Calculated properties

When GaCdInO4 in R3m (at 7.5 GPa) is calculated with mBJ (remark: doubtful), the direction-averaged hole mass m_h (harmonic mean) is 2.180 m_e.
When ordered Si0.5Ge0.5 in P21/m (+2.4% biaxial strain in the (001) plane, other dimensions held) is calculated with PBE, the lowest zone-centre optic mode frequency (negative when imaginary) is 82.72 cm-1.
When 6H-silicon carbide (started as P63mc) is calculated with HSE06@PBE, the calculated energy band gap is 2.93 eV. Measurements on SiC (P63mc) find a band gap of 3.0 eV (6H, 300 K, indirect).
When BaSr2Ni6O12 in P-6 is calculated with PBE+U, the calculated band gap on the k-point mesh, which may exceed the true gap (0 if below 0.1 eV) is 0.00 eV.